First-principles data

crystal	symmetry	system	theory	remark	surface formation energy [J/m2]
MgPb2SSe2	Imm2, orthorhombic	(010) surface, 11.8 Å thick	rSCAN	doubtful: it includes the strain energy of another functional's geometry	0.16
intermetallic Ca3Zn4	Immm, orthorhombic	(010) surface, 6.6 Å thick	DFT-HSE06	doubtful: it includes the strain energy of another functional's geometry	0.77
potassium dithiomolybdate	C2/c, monoclinic	(001) surface, 12.3 Å thick	DFT-r2SCAN	-	0.17
LiPoO2Br	P2_1/m, monoclinic	(001) surface, 21.5 Å thick	r²SCAN+D3(BJ)-ATM	-	0.94
Rb4HfTe4	I-42m	(110) surface, 5.2 Å film	N12	doubtful: it includes the strain energy of another functional's geometry	0.15
intermetallic FeZn2	I4_1/amd, tetragonal	(001) surface, 16.3 Å thick	HSEsol	doubtful: it includes the strain energy of another functional's geometry	1.87
uranium arsenide	Fm-3m, cubic	(001) surface, 17.1 Å thick	rVV10	doubtful: it includes the strain energy of another functional's geometry	1.03
Si5C3	P3m1, trigonal	(11-20) surface, 6.3 Å thick	Tersoff (force field)	-	1.75
intermetallic SrZnGa2	Cmcm, orthorhombic	(001) surface, 10.1 Å thick	DFT-PBEsol	-	0.99
RbCaBrI2	P2_1/m, monoclinic	(010) surface, 4.6 Å thick	HISS	doubtful: it includes the strain energy of another functional's geometry	0.12
HfZrAsP	P-6m2, hexagonal	(11-20) surface, 7.4 Å thick	DFT-r2SCAN	-	1.74
Rb3TaSe2Po2	Fmm2, orthorhombic	(110) surface, 12.7 Å thick	DFT (LDA)	-	0.25
intermetallic YPt2In	P2_1/m, monoclinic	(010) surface, 10.9 Å thick	SOGGA	doubtful: it includes the strain energy of another functional's geometry	1.58
Cu2GeSe2Te	Imm2	(100) surface, 8.1 Å film	DFT-PBEsol	-	0.37
Ba2HgO2Br2	C2/m, monoclinic	(010) surface, 6.4 Å thick	MACE-MPA-0+D3(BJ) (machine-learned potential)	-	0.59
Pt4Ni3Sn	I4/mmm	(100) surface, 5.8 Å film	SevenNet-0 (machine-learned potential)	-	1.63